Calculated properties

strontium borophosphate (P3$_{1}$21), (21$\bar{3}$0) face, terminated by O (out of BO$_{2}$), with O (out of BO$_{3}$), SrPO$_{2}$ (out of Sr$_{2}$BP$_{2}$O$_{2}$), O, SrP (out of SrPO), BO (out of BO$_{2}$), O, 2 O (out of 3 O), O, BO$_{3}$, SrBPO$_{2}$ (out of Sr$_{2}$BP$_{2}$O$_{2}$), O, SrP (out of SrPO) and BO$_{2}$ beneath, from the bulk band edges by HSE → electron affinity 0.84 eV